Computed values

trigonal GaAl7N8 (P3m1) (under 4.5 GPa pressure) was studied in DFT-LDA, where its conduction-band effective mass equals 0.35 m_0.